First-principles data

Crystal & Space group & Functional & Remark & ab-plane electron-phonon resistivity at 300 K [micro-ohm cm] & Phonon contribution to the c-axis resistivity at 300 K [micro-ohm cm] & λ$_{ep}$ & Conduction-electron mean free path at 300 K [nm] \\
\hline
ZrPt3 & P63/mmc & GGA-PBEsol & doubtful & 23.46 & 17.44 & 0.100 & 59.39 \\